## Sn₂CeLaNa₂ (space group P-6m2, hexagonal)
r2SCAN results
calculated band gap: 0.00 eV

## SnCu₃Sr₂Ge₄ (space group P-4m2, tetragonal)
r2SCAN results
resistivity times mean free path along worst axis: 77.8 ×10⁻¹⁶ Ω m²

## C₁₄H₁₀N₂O₅Zn (space group P2/c, monoclinic)
r2SCAN+rVV10 results
gap slope with pressure: -99.0 meV/GPa
calculated gap slope with log volume: 1.68 eV
calculated least direct gap slope with log volume: 1.28 eV
hydrostatic bulk modulus: 17.0 GPa

## Au2RhIn (space group P4/mmm)
r2SCAN results
mean Bader charge (Au): -0.35 e
mean Bader charge (Rh): -0.22 e
mean Bader charge (In): 0.92 e